Calculated properties

## α-cristobalite SiO₂(101) with a single-silanol density of 4.9 nm⁻², band of the skeletal bend at CH bonded to two C and Ru (mixed with the antisymmetric Ru-C stretch of CH bonded to two C and Ru; the lower in wavenumber of 2 such; 2 modes per cell) at the reacting site after the step O-H* + RuCp2 → O-Ru(C5H5)* + CpH, A_cell = 1.6 nm²
rev-vdW-DF2 results
remark: not checked against measurements; the product may have lower forms
infrared intensity (per cell, field normal to the surface): 2.0 km/mol

## otherwise H-passivated (110) surface of Si, band of the bend of SiH bonded to three Si (mixed with the twist of SiH2 bonded to C and Si; 5 modes per cell) at the reacting site before the step SiH2CH3* → SiH* + CH4(g) (at two bonded surface atoms (Si-SiH2CH3 and Si-H)), A_cell = 1.3 nm²
DFT-PBEsol results
remark: not checked against measurements; rough, from few k-points
infrared intensity (per cell, summed over both in-plane directions): 1000 km/mol